- orthorhombic ordered Mg₀.₈Hg₀.₂S (space group No. 36): r²SCAN, without spin-orbit coupling, over all directions CBM effective mass 0.37 mₑ